DFT results

* surface reaction HCHO(ads) → CH2(ads) + O(ads) on Mo(110) precovered with 2.3 ethylcyclopentadienyl groups per nm², 1.75 nm² cell: rev-vdW-DF2 (remark: this method missed its lab check on clean surfaces' barriers) activation energy (Ea) relative to the adsorbed reactant state 0.48 eV, reverse activation energy relative to the separately adsorbed products 1.98 eV
* the reaction cyclo[CH(CH2CH3)CH2CH2CH2CH2]* → cyclo[C(CH2CH3)CH2CH2CH2CH2]* + H* on Ir(100): r2SCAN+rVV10//rev-vdW-DF2 (remark: the same calculation in rev-vdW-DF2 missed its lab check) activation energy (Ea) relative to the adsorbed reactant state 0.59 eV, ETS − E(gas-phase reactant) -0.56 eV